First-principles data

SnRb₂As₂S₆ in No. 147 / r2SCAN+rVV10 / field gradient Vzz (As): -20.7 ×10²¹ V/m² / field gradient's asymmetry (As): 0.00 / quadrupole coupling size (As): 156 MHz / highest NQR line (As): 77.9 MHz / field gradient Vzz (S): -15.2 ×10²¹ V/m² / field gradient's asymmetry (S): 0.99
PtPd₂Ti in No. 63 / r2SCAN / states at the Fermi level: 0.30 per eV per atom
Co₂TiMg₃ in No. 227 / r2SCAN / net magnetic moment: 0.00 μB/atom
AgPt₃Ca₄ in No. 166 / r2SCAN / absorption of a small sphere in water (400 to 700 nm): 28 μm²/μm³ / absorption of a small sphere in water (700 to 1350 nm): 4.8 μm²/μm³
Sc₄NTe₃ in No. 65 / r2SCAN / electrons per atom (filled shells, Te 5p): 4.6 / band centre from the Fermi level (filled shells, Te 5p): -3.89 eV
YTe₂ in No. 12 / r2SCAN+rVV10 / absorption of a small sphere in water (400 to 700 nm): 7.3 μm²/μm³ / absorption of a small sphere in water (700 to 1350 nm): 2.7 μm²/μm³
InNb₄C₂As in No. 187 / r2SCAN / mean Bader charge (Nb): 1.36 e / mean Bader charge (In): -0.55 e / mean Bader charge (C): -1.89 e / mean Bader charge (As): -1.11 e
InIrMg₂ in No. 123 / r2SCAN / colour CIELAB (L*): 85 / colour CIELAB (a*): -1 / colour CIELAB (b*): 7 / colour CIELAB (C*): 7